First-principles data

Calculations on MnC2O4·3H2O in Pcca with r2SCAN+U+rVV10 yield an average Bader volume of Mn of 10.5 Å³, an average Bader volume of H of 1.8 Å³, an average Bader volume of C of 4.5 Å³ and an average Bader volume of O of 17.2 Å³. Calculations on Cs3Mn4P12O36 in Cm, monoclinic with r2SCAN+U yield an average Bader volume of Cs of 36.9 Å³, an average Bader volume of Mn of 9.5 Å³, an average Bader volume of P of 2.9 Å³ and an average Bader volume of O of 16.7 Å³. With r2SCAN, we obtain for TiRhPt2 in P4/mmm an average Bader volume of Ti of 8.8 Å³, an average Bader volume of Rh of 15.1 Å³ and an average Bader volume of Pt of 17.3 Å³. With r2SCAN, we obtain for GdTc4Ge2 in Cmmm, orthorhombic an average Bader volume of Gd of 17.9 Å³, an average Bader volume of Tc of 15.9 Å³ and an average Bader volume of Ge of 19.4 Å³. With r2SCAN+U, we obtain for Cs2Fe2P3O8F7 in Aea2, orthorhombic an average Bader volume of Cs of 37.0 Å³, an average Bader volume of Fe of 7.4 Å³, an average Bader volume of P of 2.9 Å³, an average Bader volume of O of 16.9 Å³ and an average Bader volume of F of 15.9 Å³. With r2SCAN, we obtain for V12MnGa3 in Pmmm an average Bader volume of V of 12.1 Å³, an average Bader volume of Mn of 15.9 Å³ and an average Bader volume of Ga of 17.1 Å³. With r2SCAN, we obtain for AlSiP3 in Pnma, orthorhombic an average Bader volume of Al of 5.8 Å³, an average Bader volume of Si of 8.4 Å³ and an average Bader volume of P of 24.9 Å³. With r2SCAN, we obtain for VGe2 in I4/mcm, tetragonal an average Bader volume of V of 10.7 Å³ and an average Bader volume of Ge of 18.6 Å³. Calculations on ordered Zr0.25Ti0.75Fe in P4/mmm, tetragonal with r2SCAN yield an average Bader volume of Zr of 13.8 Å³, an average Bader volume of Ti of 10.6 Å³ and an average Bader volume of Fe of 17.4 Å³. Calculations on Cs3BeCl5 in I4/mcm, tetragonal with r2SCAN+rVV10 yield an average Bader volume of Cs of 37.3 Å³, an average Bader volume of Be of 1.8 Å³ and an average Bader volume of Cl of 34.1 Å³. With r2SCAN+rVV10, we obtain for Tl2SnS3 in P-1 an average Bader volume of Tl of 30.9 Å³, an average Bader volume of Sn of 17.7 Å³ and an average Bader volume of S of 30.5 Å³. Calculations on YMg6Ti in P4/mmm, tetragonal with r2SCAN yield an average Bader volume of Y of 23.5 Å³, an average Bader volume of Mg of 19.8 Å³ and an average Bader volume of Ti of 41.1 Å³. Calculations on Y6RuIn3 in P21/m, monoclinic with r2SCAN yield an average Bader volume of Y of 19.2 Å³, an average Bader volume of Ru of 36.5 Å³ and an average Bader volume of In of 37.4 Å³. Calculations on Na2W4O13 in C2/m with r2SCAN yield an average Bader volume of Na of 9.2 Å³, an average Bader volume of W of 9.1 Å³ and an average Bader volume of O of 15.6 Å³. Calculations on ordered Hf0.5Ti0.5Pd3 in P4/mmm, tetragonal with r2SCAN yield an average Bader volume of Hf of 12.3 Å³, an average Bader volume of Ti of 9.8 Å³ and an average Bader volume of Pd of 16.7 Å³. With r2SCAN, we obtain for Cu5AgAu4 in Pmmm, orthorhombic an average Bader volume of Cu of 11.3 Å³, an average Bader volume of Ag of 16.1 Å³ and an average Bader volume of Au of 18.1 Å³. With r2SCAN+rVV10, we obtain for C16H13BrO4 in P-1, triclinic an average Bader volume of C of 9.6 Å³, an average Bader volume of H of 6.1 Å³, an average Bader volume of O of 15.8 Å³ and an average Bader volume of Br of 35.2 Å³. Calculations on Ba3TeO6 in R-3 with r2SCAN yield an average Bader volume of Ba of 23.9 Å³, an average Bader volume of Te of 8.5 Å³ and an average Bader volume of O of 15.1 Å³. With r2SCAN, we obtain for MgMnZrS4 in Imma, orthorhombic an average Bader volume of Mg of 6.6 Å³, an average Bader volume of Mn of 11.5 Å³, an average Bader volume of Zr of 12.5 Å³ and an average Bader volume of S of 30.1 Å³. Calculations on HfMn4Pt15 in P4/mmm, tetragonal with r2SCAN yield an average Bader volume of Hf of 11.1 Å³, an average Bader volume of Mn of 9.6 Å³ and an average Bader volume of Pt of 16.9 Å³. With r2SCAN, we obtain for Nb7Ru in I4/mmm, tetragonal an average Bader volume of Nb of 16.8 Å³ and an average Bader volume of Ru of 20.9 Å³. With r2SCAN, we obtain for V3Rh3Pd2 in Immm, orthorhombic an average Bader volume of V of 9.9 Å³, an average Bader volume of Rh of 16.6 Å³ and an average Bader volume of Pd of 15.6 Å³. Calculations on SrAgPb2Cl8 in P2/m with r2SCAN+rVV10 yield an average Bader volume of Ag of 17.6 Å³, an average Bader volume of Sr of 19.5 Å³, an average Bader volume of Pb of 23.4 Å³ and an average Bader volume of Cl of 33.2 Å³. With r2SCAN, we obtain for VFe6Al in P4/mmm, tetragonal an average Bader volume of V of 10.1 Å³, an average Bader volume of Fe of 13.2 Å³ and an average Bader volume of Al of 7.8 Å³. With r2SCAN+rVV10, we obtain for Cs4VS4 in P42/nmc, tetragonal an average Bader volume of Cs of 39.9 Å³, an average Bader volume of V of 10.2 Å³ and an average Bader volume of S of 37.9 Å³. With r2SCAN, we obtain for LaPdAu2Zn2 in Cmmm an average Bader volume of La of 22.0 Å³, an average Bader volume of Pd of 20.9 Å³, an average Bader volume of Au of 21.4 Å³ and an average Bader volume of Zn of 14.7 Å³. Calculations on Ba7MnFe6F34 in C2/m, monoclinic with r2SCAN+U yield an average Bader volume of Ba of 23.6 Å³, an average Bader volume of Mn of 10.4 Å³, an average Bader volume of Fe of 7.2 Å³ and an average Bader volume of F of 14.8 Å³. With r2SCAN+rVV10, we obtain for Ca3SbTe in Cmce, orthorhombic an average Bader volume of Ca of 16.3 Å³, an average Bader volume of Sb of 56.0 Å³ and an average Bader volume of Te of 47.9 Å³. With r2SCAN+rVV10, we obtain for CsRbTiTe3 in C2/m, monoclinic an average Bader volume of Cs of 42.1 Å³, an average Bader volume of Rb of 30.8 Å³, an average Bader volume of Ti of 12.7 Å³ and an average Bader volume of Te of 57.4 Å³. With r2SCAN, we obtain for CaAgAu2 in P4/mmm an average Bader volume of Ca of 12.8 Å³, an average Bader volume of Ag of 17.7 Å³ and an average Bader volume of Au of 25.4 Å³. With r2SCAN+rVV10, we obtain for Rb2TeI6 in Fm-3m, cubic an average Bader volume of Rb of 32.6 Å³, an average Bader volume of Te of 22.5 Å³ and an average Bader volume of I of 50.1 Å³. With r2SCAN+rVV10, we obtain for C20H14F4I2N2O4 in P-1, triclinic an average Bader volume of C of 9.2 Å³, an average Bader volume of H of 6.6 Å³, an average Bader volume of O of 15.9 Å³, an average Bader volume of N of 14.7 Å³, an average Bader volume of I of 40.4 Å³ and an average Bader volume of F of 16.2 Å³.